At the r2SCAN on HSE06 geometries level, a C interstitial defect in monoclinic ZrO₂ (charge +1, spin 1/2, about C1 symmetry, nucleus: Zr with 7 O at 2.07 to 2.37 Å and 1 C at 2.34 Å, 2.34 Å from the atom with the most spin) (remark: this charge is never the stable one) shows a CQ(⁹¹Zr) of 17.1 MHz and a net unpaired spin inside the atomic Voronoi polyhedron of -0.009 electrons. According to DD-PBE0 on HSE06 geometries, a substitutional Ge impurity at the Hf site in ZrHfO₄ (Pc) (polar orthorhombic phase, Hf and Zr in alternate (001) planes, charge +1, spin 1/2, about C1 symmetry, nucleus: Zr with 7 O at 2.01 to 2.39 Å, 2.39 Å from the atom with the most spin) has a CQ(⁹¹Zr) of -51.2 MHz and a net unpaired spin inside the atomic Voronoi polyhedron of -0.005 electrons.